Pd₁₂Sc₂Ge₇ [P-6, hexagonal]; r2SCAN; number of 4p electrons per germanium atom in filled states: 2.9; centre of gravity of the occupied Ge 4p states with respect to the Fermi energy: -4.06 eV
PdNb₄Ta₃ [Pmmm, orthorhombic]; r2SCAN; number of 5d electrons per tantalum atom in filled states: 4.0; centre of gravity of the occupied Ta 5d states with respect to the Fermi energy: -1.78 eV; number of 4d electrons per niobium atom in filled states: 4.3; centre of gravity of the occupied Nb 4d states with respect to the Fermi energy: -1.94 eV; number of 4d electrons per palladium atom in filled states: 9.1; centre of gravity of the occupied Pd 4d states with respect to the Fermi energy: -4.03 eV
LaWN3 [P4mm]; r2SCAN; number of 2p electrons per nitrogen atom in filled states: 4.0; centre of gravity of the occupied N 2p states with respect to the Fermi energy: -3.09 eV
calcium metastannate [P2₁/c, monoclinic]; r2SCAN; number of 5s electrons per tin atom in filled states: 0.7; Sn 5s-band center vs. VBM (occupied states): -6.04 eV; number of 5p electrons per tin atom in filled states: 0.9; Sn 5p-band center vs. VBM (occupied states): -3.34 eV; number of 2p electrons per oxygen atom in filled states: 5.1; O 2p-band center vs. VBM (occupied states): -1.70 eV
PdIrLaGe₂ [P4/nmm, tetragonal]; r2SCAN; number of 4d electrons per palladium atom in filled states: 9.2; centre of gravity of the occupied Pd 4d states with respect to the Fermi energy: -3.84 eV; number of 4s electrons per germanium atom in filled states: 1.4; centre of gravity of the occupied Ge 4s states with respect to the Fermi energy: -9.09 eV; number of 4p electrons per germanium atom in filled states: 2.7; centre of gravity of the occupied Ge 4p states with respect to the Fermi energy: -3.63 eV
ordered ScGa₁.₅Al₁.₅ [Pmmm, orthorhombic]; r2SCAN; number of 3p electrons per aluminum atom in filled states: 2.1; centre of gravity of the occupied Al 3p states with respect to the Fermi energy: -3.98 eV
In₂AuAg₂Pd₂ [C2/m, monoclinic]; r2SCAN; number of 4d electrons per palladium atom in filled states: 9.4; centre of gravity of the occupied Pd 4d states with respect to the Fermi energy: -2.64 eV; number of 4d electrons per silver atom in filled states: 9.8; centre of gravity of the occupied Ag 4d states with respect to the Fermi energy: -4.91 eV; number of 5d electrons per gold atom in filled states: 9.7; centre of gravity of the occupied Au 5d states with respect to the Fermi energy: -4.71 eV
SnIn₅Pd₆ [Cmmm, orthorhombic]; r2SCAN; number of 5s electrons per tin atom in filled states: 1.3; centre of gravity of the occupied Sn 5s states with respect to the Fermi energy: -7.97 eV; number of 5p electrons per tin atom in filled states: 2.6; centre of gravity of the occupied Sn 5p states with respect to the Fermi energy: -4.05 eV
Y2ScAuO [P4/mmm]; r2SCAN; number of 2p electrons per oxygen atom in filled states: 4.9; centre of gravity of the occupied O 2p states with respect to the Fermi energy: -6.76 eV
InCuMg₂ [P6₃/mmc, hexagonal]; r2SCAN; number of 3d electrons per copper atom in filled states: 9.8; centre of gravity of the occupied Cu 3d states with respect to the Fermi energy: -3.70 eV; number of 5s electrons per indium atom in filled states: 1.5; centre of gravity of the occupied In 5s states with respect to the Fermi energy: -6.16 eV; number of 5p electrons per indium atom in filled states: 3.4; centre of gravity of the occupied In 5p states with respect to the Fermi energy: -2.98 eV
KMnCO₃F [P-6c2, hexagonal]; r²SCAN+U; number of 2p electrons per oxygen atom in filled states: 4.8; O 2p-band center vs. VBM (occupied states): -3.88 eV; number of 2p electrons per fluorine atom in filled states: 5.8; F 2p-band center vs. VBM (occupied states): -3.95 eV
Rb2CuCdF6 [Cmmm]; r²SCAN+U; number of 2p electrons per fluorine atom in filled states: 5.8; F 2p-band center vs. VBM (occupied states): -3.00 eV
GaRhNb [P-62m, hexagonal]; r2SCAN; number of 4p electrons per gallium atom in filled states: 2.3; centre of gravity of the occupied Ga 4p states with respect to the Fermi energy: -3.56 eV
NiCsAsF₆ [C2, monoclinic]; r²SCAN+U; number of 4p electrons per arsenic atom in filled states: 1.3; As 4p-band center vs. VBM (occupied states): -5.10 eV; number of 2p electrons per fluorine atom in filled states: 5.6; F 2p-band center vs. VBM (occupied states): -3.56 eV
Zr4Cu2In5 [P2/m]; r2SCAN; number of 4d electrons per zirconium atom in filled states: 3.2; centre of gravity of the occupied Zr 4d states with respect to the Fermi energy: -1.75 eV; number of 3d electrons per copper atom in filled states: 9.6; centre of gravity of the occupied Cu 3d states with respect to the Fermi energy: -3.46 eV; number of 5s electrons per indium atom in filled states: 1.1; centre of gravity of the occupied In 5s states with respect to the Fermi energy: -5.85 eV
PtNi₄ [Imma, orthorhombic]; r2SCAN; number of 3d electrons per nickel atom in filled states: 8.8; centre of gravity of the occupied Ni 3d states with respect to the Fermi energy: -2.18 eV; number of 5d electrons per platinum atom in filled states: 9.1; centre of gravity of the occupied Pt 5d states with respect to the Fermi energy: -3.96 eV